DFT results

With HLE16, we obtain for H3CdSBr3 [P1] an average electron effective mass of 0.45 mₑ.

With r2SCAN+rVV10, we obtain for C5H13O3P [P21/c] an average electron effective mass of 0.63 mₑ.

With MS2, we obtain for Ca2ScNbO6 [P4/mmm, No. 123] (remark: doubtful) an average electron effective mass of 0.42 mₑ.

With DFT (r2SCAN), we obtain for PbZn5Se6 [P3m1, No. 156] (on the lattice of PbZn5S6) an average electron effective mass of 0.69 mₑ.

With DFT-LDA, we obtain for InGa3P4 [P3m1] (-3% biaxial strain in the (10-10) plane) an average electron effective mass of 0.18 mₑ.

With hybrid DFT (HSE06), we obtain for rhombohedral LaGaO3 [R-3c, No. 167] an average electron effective mass of 0.48 mₑ.

Calculations on POBr3 [Pmn21] with MVS (remark: doubtful) yield an average electron effective mass of 2.03 mₑ.

With r2SCAN+D3(BJ), we obtain for C14H24Si2 [C2/m, No. 12] (at 2 GPa) (remark: doubtful) an average electron effective mass of 1.75 mₑ.